La2Ru2GeSi (P4mm), at 8 GPa
functional: MS-PBEl
volume per atom: 19.8 Å³/atom